Calculated properties

Crystal & Theory & Remark & Result \\
\hline
gas-phase ligand exchange WH2Cp2 + Zn(C2H5)2 → WH(C2H5)Cp2 + ZnH(C2H5) & r2SCAN-D4//ωB97X-D3(BJ) & not checked against measurements & ΔH$_{rxn}$ at 298 K 44.9 kJ/mol \\
gas-phase reaction Ru(CH3)Cp(CO)2 → Ru(CH3)(CO)2 + Cp & RPBE//PBE0-D3(BJ) & not checked against measurements & enthalpy of reaction at 298 K 338.8 kJ/mol \\
gas-phase reaction SiH3(NHEt) → SiH2 + EtNH2 & ωB97M(2)//PBE0-D3(BJ) & not checked against measurements & enthalpy of reaction at 298 K 275.5 kJ/mol \\